| formula | symmetry | theory | result |
|---|---|---|---|
| perovskite barium hafnium sulfide | - | r2SCAN | square root of the a-axis mean-square displacement of S at 298 K 0.108 angstrom; root-mean-square displacement of sulfur atoms along b at 298 K 0.105 angstrom; r.m.s. amplitude of thermal vibration of S along the c-axis at T = 298 K 0.105 angstrom |
| CaGaAlSe₄ | P4/nbm | r2SCAN+rVV10 | r.m.s. amplitude of thermal vibration of Se along the c-axis at T = 298 K 0.095 angstrom; u_rms,⊥c(Se, 298 K) 0.108 angstrom |
| Sr₂FeTaO₆ | P2₁/c | r2SCAN+U | square root of the a-axis mean-square displacement of Ta at 298 K 0.053 angstrom; root-mean-square displacement of tantalum atoms along b at 298 K 0.054 angstrom; r.m.s. amplitude of thermal vibration of Ta along the c-axis at T = 298 K 0.053 angstrom; square root of the a-axis mean-square displacement of O at 298 K 0.088 angstrom; root-mean-square displacement of oxygen atoms along b at 298 K 0.094 angstrom; r.m.s. amplitude of thermal vibration of O along the c-axis at T = 298 K 0.089 angstrom |
| Ca₂VO₄ | I4̄2d | r2SCAN+U | r.m.s. amplitude of thermal vibration of Ca along the c-axis at T = 298 K 0.087 angstrom; u_rms,⊥c(Ca, 298 K) 0.092 angstrom; r.m.s. amplitude of thermal vibration of V along the c-axis at T = 298 K 0.097 angstrom; u_rms,⊥c(V, 298 K) 0.080 angstrom; r.m.s. amplitude of thermal vibration of O along the c-axis at T = 298 K 0.102 angstrom; u_rms,⊥c(O, 298 K) 0.096 angstrom |
| Y₂O(CN₂)₂ | C2/c | r2SCAN | square root of the a-axis mean-square displacement of Y at 298 K 0.071 angstrom; root-mean-square displacement of yttrium atoms along b at 298 K 0.071 angstrom; r.m.s. amplitude of thermal vibration of Y along the c-axis at T = 298 K 0.068 angstrom; square root of the a-axis mean-square displacement of C at 298 K 0.078 angstrom; root-mean-square displacement of carbon atoms along b at 298 K 0.079 angstrom; r.m.s. amplitude of thermal vibration of C along the c-axis at T = 298 K 0.079 angstrom |
| MgNi₂TeO₆ | P2₁/c | r2SCAN+U | square root of the a-axis mean-square displacement of Te at 298 K 0.047 angstrom; root-mean-square displacement of tellurium atoms along b at 298 K 0.052 angstrom; r.m.s. amplitude of thermal vibration of Te along the c-axis at T = 298 K 0.051 angstrom; square root of the a-axis mean-square displacement of O at 298 K 0.069 angstrom; root-mean-square displacement of oxygen atoms along b at 298 K 0.072 angstrom; r.m.s. amplitude of thermal vibration of O along the c-axis at T = 298 K 0.073 angstrom |
| SrCaZn₂F₈ | I4̄ | r2SCAN | r.m.s. amplitude of thermal vibration of Sr along the c-axis at T = 298 K 0.089 angstrom; u_rms,⊥c(Sr, 298 K) 0.100 angstrom; r.m.s. amplitude of thermal vibration of Ca along the c-axis at T = 298 K 0.093 angstrom; u_rms,⊥c(Ca, 298 K) 0.104 angstrom; r.m.s. amplitude of thermal vibration of Zn along the c-axis at T = 298 K 0.134 angstrom; u_rms,⊥c(Zn, 298 K) 0.101 angstrom |
| apatite-type Ba₅Os₃O₁₅Cl | - | r2SCAN | r.m.s. amplitude of thermal vibration of Ba along the c-axis at T = 298 K 0.100 angstrom; u_rms,⊥c(Ba, 298 K) 0.099 angstrom; r.m.s. amplitude of thermal vibration of Os along the c-axis at T = 298 K 0.086 angstrom; u_rms,⊥c(Os, 298 K) 0.085 angstrom; r.m.s. amplitude of thermal vibration of Cl along the c-axis at T = 298 K 0.172 angstrom; u_rms,⊥c(Cl, 298 K) 0.143 angstrom |
| Sr₃BiN | P6₃/mmc | r2SCAN+rVV10 | r.m.s. amplitude of thermal vibration of Sr along the c-axis at T = 298 K 0.130 angstrom; u_rms,⊥c(Sr, 298 K) 0.109 angstrom; r.m.s. amplitude of thermal vibration of Bi along the c-axis at T = 298 K 0.136 angstrom; u_rms,⊥c(Bi, 298 K) 0.106 angstrom; r.m.s. amplitude of thermal vibration of N along the c-axis at T = 298 K 0.108 angstrom; u_rms,⊥c(N, 298 K) 0.103 angstrom |
| SrCa₅Te₆ | C2/m | r2SCAN+rVV10 | square root of the a-axis mean-square displacement of Te at 298 K 0.102 angstrom; root-mean-square displacement of tellurium atoms along b at 298 K 0.101 angstrom; r.m.s. amplitude of thermal vibration of Te along the c-axis at T = 298 K 0.102 angstrom |
| MnCrO₄ (manganese chromate) | Cmcm | r2SCAN+U | square root of the a-axis mean-square displacement of O at 298 K 0.100 angstrom; root-mean-square displacement of oxygen atoms along b at 298 K 0.103 angstrom; r.m.s. amplitude of thermal vibration of O along the c-axis at T = 298 K 0.101 angstrom |
| Co6GaAl5 | Cmmm | r2SCAN | square root of the a-axis mean-square displacement of Co at 298 K 0.059 angstrom; root-mean-square displacement of cobalt atoms along b at 298 K 0.059 angstrom; r.m.s. amplitude of thermal vibration of Co along the c-axis at T = 298 K 0.058 angstrom; square root of the a-axis mean-square displacement of Ga at 298 K 0.061 angstrom; root-mean-square displacement of gallium atoms along b at 298 K 0.061 angstrom; r.m.s. amplitude of thermal vibration of Ga along the c-axis at T = 298 K 0.059 angstrom |
| CaMnGe₂O₆ | C2/c | r2SCAN+U | square root of the a-axis mean-square displacement of Ge at 298 K 0.066 angstrom; root-mean-square displacement of germanium atoms along b at 298 K 0.075 angstrom; r.m.s. amplitude of thermal vibration of Ge along the c-axis at T = 298 K 0.069 angstrom; square root of the a-axis mean-square displacement of O at 298 K 0.087 angstrom; root-mean-square displacement of oxygen atoms along b at 298 K 0.095 angstrom; r.m.s. amplitude of thermal vibration of O along the c-axis at T = 298 K 0.088 angstrom |
| Sr₃GaP₃ | Cmce | r2SCAN+rVV10 | square root of the a-axis mean-square displacement of P at 298 K 0.095 angstrom; root-mean-square displacement of phosphorus atoms along b at 298 K 0.101 angstrom; r.m.s. amplitude of thermal vibration of P along the c-axis at T = 298 K 0.095 angstrom |
| Mo₅Ge₃C | P6₃/mcm | r2SCAN | r.m.s. amplitude of thermal vibration of Mo along the c-axis at T = 298 K 0.064 angstrom; u_rms,⊥c(Mo, 298 K) 0.060 angstrom; r.m.s. amplitude of thermal vibration of Ge along the c-axis at T = 298 K 0.077 angstrom; u_rms,⊥c(Ge, 298 K) 0.058 angstrom; r.m.s. amplitude of thermal vibration of C along the c-axis at T = 298 K 0.062 angstrom; u_rms,⊥c(C, 298 K) 0.071 angstrom |
| UWB₄ | Cmmm | r2SCAN | square root of the a-axis mean-square displacement of U at 298 K 0.047 angstrom; root-mean-square displacement of uranium atoms along b at 298 K 0.046 angstrom; r.m.s. amplitude of thermal vibration of U along the c-axis at T = 298 K 0.045 angstrom; square root of the a-axis mean-square displacement of W at 298 K 0.043 angstrom; root-mean-square displacement of tungsten atoms along b at 298 K 0.048 angstrom; r.m.s. amplitude of thermal vibration of W along the c-axis at T = 298 K 0.042 angstrom |